Calculated properties

Calculations on a neutral Ga-on-In antisite (next to 1 In and 3 Se) in In2Ga2S3Se (P3m1) (under +1.5% of biaxial strain in the (0001) plane, 32-atom cell) with HSE06@PBE yield a computed largest eigenvalue gap in the neighborhood of the Fermi level of 1.307 eV and a computed E_LUMO − E_HOMO of 1.307 eV.
With r²SCAN, we obtain for a neutral F interstitial defect in Sc4Y3N7 (C2/m, monoclinic) (supercell size: 42 atoms) a computed largest eigenvalue gap in the neighborhood of the Fermi level of 0.691 eV and a computed E_LUMO − E_HOMO of 0.000 eV.